Computed values

- Ba3Rh2O9 (R-3c, No. 167): r2SCAN slope of E_g versus pressure -13.8 meV/GPa, calculated bandgap volume deformation potential α_V 1.08 eV, calculated derivative of the smallest direct gap with respect to ln V 1.20 eV, volume scaling exponent of the magnetic moment 0.36, incompressibility K 78.8 GPa
- spinel ZnGa2O4 (Fd-3m): r2SCAN slope of E_g versus pressure 36.3 meV/GPa, calculated bandgap volume deformation potential α_V -7.19 eV, calculated derivative of the smallest direct gap with respect to ln V -7.35 eV, incompressibility K 198 GPa; vs measured: bulk modulus = 233 GPa (spinel)
- Sn4OF6 (P212121, No. 19): r2SCAN slope of E_g versus pressure -232 meV/GPa, calculated bandgap volume deformation potential α_V 3.03 eV, calculated derivative of the smallest direct gap with respect to ln V 2.45 eV, incompressibility K 13.1 GPa
- Y2CuInSe4 (Cmcm, No. 63): r2SCAN+rVV10 slope of E_g versus pressure -83.8 meV/GPa, calculated bandgap volume deformation potential α_V 4.40 eV, calculated derivative of the smallest direct gap with respect to ln V 3.14 eV, incompressibility K 52.5 GPa
- KPb2(CO3)2F (P63/mmc): r2SCAN+rVV10 slope of E_g versus pressure 11.6 meV/GPa, calculated bandgap volume deformation potential α_V -0.65 eV, calculated derivative of the smallest direct gap with respect to ln V -4.22 eV, incompressibility K 56.4 GPa
- La4PtO7 (C2/m, No. 12): r2SCAN slope of E_g versus pressure 14.9 meV/GPa, calculated bandgap volume deformation potential α_V -1.78 eV, calculated derivative of the smallest direct gap with respect to ln V -3.11 eV, incompressibility K 119 GPa
- Na5Nd4Ge4O16F (I-4, No. 82): r2SCAN (remark: 4f levels left out) slope of E_g versus pressure 55.4 meV/GPa, calculated bandgap volume deformation potential α_V -5.12 eV, calculated derivative of the smallest direct gap with respect to ln V -5.12 eV, incompressibility K 92.4 GPa
- elpasolite Cs2NaHoCl6: r2SCAN+rVV10 (remark: 4f levels left out) slope of E_g versus pressure -18.3 meV/GPa, calculated bandgap volume deformation potential α_V 0.46 eV, calculated derivative of the smallest direct gap with respect to ln V 0.46 eV, incompressibility K 25.0 GPa
- stillwellite-type BaBPO5: r2SCAN slope of E_g versus pressure 62.5 meV/GPa, calculated bandgap volume deformation potential α_V -5.51 eV, calculated derivative of the smallest direct gap with respect to ln V -5.51 eV, incompressibility K 88.0 GPa
- ThB4O8 (C2/c, No. 15): r2SCAN slope of E_g versus pressure 27.8 meV/GPa, calculated bandgap volume deformation potential α_V -4.62 eV, calculated derivative of the smallest direct gap with respect to ln V -5.75 eV, incompressibility K 166 GPa
- BaTiTeO6 (P312, No. 149): r2SCAN slope of E_g versus pressure 8.2 meV/GPa, calculated bandgap volume deformation potential α_V -0.74 eV, calculated derivative of the smallest direct gap with respect to ln V -0.74 eV, incompressibility K 89.6 GPa
- NiCrF6 (R-3): r2SCAN+U slope of E_g versus pressure -5.1 meV/GPa, calculated bandgap volume deformation potential α_V 0.17 eV, calculated derivative of the smallest direct gap with respect to ln V 0.21 eV, volume scaling exponent of the magnetic moment -0.01, incompressibility K 33.3 GPa
- PdHfF6 (P-31c, No. 163): r2SCAN slope of E_g versus pressure -5.3 meV/GPa, calculated bandgap volume deformation potential α_V 0.17 eV, calculated derivative of the smallest direct gap with respect to ln V 0.22 eV, volume scaling exponent of the magnetic moment -0.03, incompressibility K 31.6 GPa
- Pb3O2(SO4) (P21/m): r2SCAN+rVV10 slope of E_g versus pressure -32.2 meV/GPa, calculated bandgap volume deformation potential α_V 1.39 eV, calculated derivative of the smallest direct gap with respect to ln V 1.11 eV, incompressibility K 43.1 GPa
- orthorhombic WF6: r2SCAN+rVV10 slope of E_g versus pressure -49.1 meV/GPa, calculated bandgap volume deformation potential α_V 0.74 eV, calculated derivative of the smallest direct gap with respect to ln V 0.74 eV, incompressibility K 15.1 GPa
- Mn2VO6 (P42/mnm): r2SCAN+U slope of E_g versus pressure 15.9 meV/GPa, calculated bandgap volume deformation potential α_V -3.73 eV, calculated derivative of the smallest direct gap with respect to ln V -4.71 eV, volume scaling exponent of the magnetic moment 0.67, incompressibility K 235 GPa
- Nb2Ir2InBi (I-42d, No. 122): r2SCAN slope of E_g versus pressure 0.1 meV/GPa, calculated bandgap volume deformation potential α_V -0.02 eV, calculated derivative of the smallest direct gap with respect to ln V -0.02 eV, incompressibility K 172 GPa
- Gd2ZnTiO6 (P21/c, No. 14): r2SCAN slope of E_g versus pressure -4.1 meV/GPa, calculated bandgap volume deformation potential α_V 0.75 eV, calculated derivative of the smallest direct gap with respect to ln V 0.75 eV, volume scaling exponent of the magnetic moment 0.02, incompressibility K 183 GPa
- La2AgCuO2S2 (P-4m2, No. 115): r2SCAN slope of E_g versus pressure 43.7 meV/GPa, calculated bandgap volume deformation potential α_V -3.60 eV, calculated derivative of the smallest direct gap with respect to ln V -3.60 eV, incompressibility K 82.3 GPa
- Sc3GaS6 (Cmc21, No. 36): r2SCAN slope of E_g versus pressure -24.3 meV/GPa, calculated bandgap volume deformation potential α_V 1.84 eV, calculated derivative of the smallest direct gap with respect to ln V 1.84 eV, incompressibility K 75.5 GPa
- Ba2Ta2O7 (C2/m): r2SCAN slope of E_g versus pressure 13.7 meV/GPa, calculated bandgap volume deformation potential α_V -0.71 eV, calculated derivative of the smallest direct gap with respect to ln V -0.76 eV, incompressibility K 52.3 GPa
- vacancy-ordered double perovskite Cs2TeCl6 (Fm-3m): r2SCAN+rVV10 slope of E_g versus pressure -121 meV/GPa, calculated bandgap volume deformation potential α_V 1.90 eV, calculated derivative of the smallest direct gap with respect to ln V 1.16 eV, incompressibility K 15.8 GPa
- CuFeCr4Se4S4 (F-43m, No. 216): r2SCAN slope of E_g versus pressure -27.1 meV/GPa, calculated bandgap volume deformation potential α_V 2.25 eV, calculated derivative of the smallest direct gap with respect to ln V 0.86 eV, volume scaling exponent of the magnetic moment 0.52, incompressibility K 82.8 GPa
- Cs3Bi2F9 (P321, No. 150): r2SCAN slope of E_g versus pressure -29.0 meV/GPa, calculated bandgap volume deformation potential α_V 0.48 eV, calculated derivative of the smallest direct gap with respect to ln V 1.89 eV, incompressibility K 16.6 GPa